Crystal  Case  Method  Remark  Result
free-standing HfO2 slab (parent phase: tetragonal P42/nmc, orientation: (112), cation layers: 8)  indexing cell 3.6 × 3.6 × 5.2 Å, biaxial strain: +3%, adsorbates: none  r2SCAN+rVV10  not checked against measurements; it may have no barrier to the lower form; only metastable  effective coordination number in cation layer 1 (counted from the surface, mean of both faces) 4.9; effective coordination number in cation layer 2 (counted from the surface, mean of both faces) 7.4; effective coordination number in cation layer 3 (counted from the surface, mean of both faces) 6.7
(0001)-cut slab of B4 (wurtzite, P63mc) AlN with 6 cationic layers and vacuum on both sides  OH⁻/H⁺ adsorbed on the positive/negative polar surface, 1 of each per 2×2 supercell of area 33 Å²  r2SCAN+rVV10  not checked against measurements; it may have no barrier to the lower form; only metastable  effective coordination number in cation layer 1 (counted from the polarization's positive face) 3.7; effective coordination number in cation layer 2 (counted from the polarization's positive face) 3.8; effective coordination number in cation layer 3 (counted from the polarization's positive face) 3.8; effective coordination number in cation layer 4 (counted from the polarization's positive face) 3.6; effective coordination number in cation layer 5 (counted from the polarization's positive face) 3.7; effective coordination number in cation layer 6 (counted from the polarization's positive face) 3.7